Computed values

When a V_Co (q = 0) center (8-fold site) in TaCo₆Al₅ intermetallic [Cmmm, #65] (36-atom cell) is calculated with DFT-r2SCAN, the density of states within about 0.4 eV of the Fermi energy is 0.390 states/eV per atom, the DOS spin polarization near E_F is 33.56 %, the net spin magnetic moment per cell is 7.054 μB and the largest atomic spin magnetic moment is 0.777 μB.